Computed values

r²SCAN ΔSCF on r²SCAN+rVV10 geometries gives a Zr atom (in Br3Zr; bonded to 3 Br, and to 3 O of the surface) of the adsorbed product of the step O-H* + ZrBr4 → O-ZrBr3* + HBr on hydroxylated monoclinic ZrO2(-111), with 4.5 bridging OH per nm² (coverage 0.75 per nm²) (remark: not checked against measurements; the product may have lower forms; less sure for a transition metal in a compound) a zirconium 3d5/2 core-electron binding energy shift (ΔCEBE) from Zr bonded to 4 Br in gaseous ZrBr4 of -2.36 eV, a Zr 3d5/2 CLS in the initial-state approximation, relative to Zr bonded to 4 Br in an isolated ZrBr4 molecule of -1.41 eV and a final-state contribution to the Zr 3d5/2 core-level shift relative to Zr bonded to 4 Br in gas-phase ZrBr4 of -0.95 eV.